Computed values

Q: What does VASP (PBEsol with hybrid band edges) give for aluminum-doped GeO$_2$ with a dopant concentration of 10^18 cm⁻³, annealed at 750 °C after growth at 800 °C, an anion share of 1 and a hydrogen partial pressure of 10^0 bar (remark: hydrogen from H2 or its compound with the anion, whichever gives it the lower chemical potential)?
A: The acceptor level is 0.313 eV.